First-principles data

| Crystal | Space group | Functional | Mean surface energy γ of the equilibrium morphology (slabs relaxed by ML force field, not by DFT) [J/m²] | Area fraction of the dominant facet family in the Wulff shape (MLIP-relaxed slabs, no DFT relaxation) [%] | Equilibrium morphology flatness from MLFF-optimised slabs without DFT re-optimisation | Wulff shape elongation (MLIP-relaxed slabs, no DFT relaxation) | ECS sphericity from MLFF-relaxed slabs without DFT relaxation |
|---|---|---|---|---|---|---|---|
| tetragonal CdGa2GeAs4 | I-42m | a learned potential, on slabs that it relaxed and DFT didn't | 0.82 | 45 | 1.01 | 1 | 0.95 |
| YAP (yttrium orthoaluminate) | - | a learned potential, on slabs that it relaxed and DFT didn't | 1.86 | 51 | 1.03 | 1.05 | 0.94 |
| monoclinic tantalum pentoxide | C2/m | a learned potential, on slabs that it relaxed and DFT didn't | 1.00 | 43 | 2.01 | 1.44 | 0.79 |
| orthorhombic Pd33Se4 | Amm2 | a learned potential, on slabs that it relaxed and DFT didn't | 0.95 | 61 | 3.38 | 1 | 0.73 |
| trigonal MnIrTe4 | P-3m1 | a learned potential, on slabs that it relaxed and DFT didn't | 0.56 | 40 | 2.14 | 1 | 0.84 |
| hexagonal RbVF4 | P-62m | a learned potential, on slabs that it relaxed and DFT didn't | 0.37 | 69 | 1 | 1.76 | 0.89 |
| orthorhombic Ni3Zn3Pb | Cmcm | a learned potential, on slabs that it relaxed and DFT didn't | 0.95 | 55 | 2.61 | 1.05 | 0.79 |
| Bi3ScS6 | Ia-3 | a learned potential, on slabs that it relaxed and DFT didn't | 0.38 | 69 | 1 | 1 | 0.91 |
| orthorhombic FeC3 | Immm | a learned potential, on slabs that it relaxed and DFT didn't | 1.78 | 35 | 2.43 | 1.68 | 0.74 |
| hexagonal potassium zinc fluoride | P6_3/mmc | a learned potential, on slabs that it relaxed and DFT didn't | 0.61 | 48 | 1 | 1.22 | 0.96 |
| tetragonal LaInAs | P4/nmm | a learned potential, on slabs that it relaxed and DFT didn't | 0.72 | 65 | 1 | 1.04 | 0.83 |
| stannite Cu2CdSnSe4 | I-42m | a learned potential, on slabs that it relaxed and DFT didn't | 0.54 | 34 | 1.6 | 1 | 0.91 |